First-principles data

SrZrO₃ (C2/c), (001) face, 11.1 Å thick film; r2SCAN+D3(BJ); calculated minimum direct band gap: 3.939 eV
BaTiO₃ (C2/c); HISS; calculated minimum direct band gap: 6.675 eV; vs lab value: BaTiO3 (P4mm): smallest direct gap 3.05 eV (298 K, optical absorption)
Sr₂ZnPBi (P2₁/m), (010) face, 8.9 Å thick film; HISS+SOC; calculated minimum direct band gap: 1.245 eV
Ag₂HgGeSeTe₃ (Cm), (010) face, 8.9 Å thick film; vdW-DF2; calculated minimum direct band gap: 0.958 eV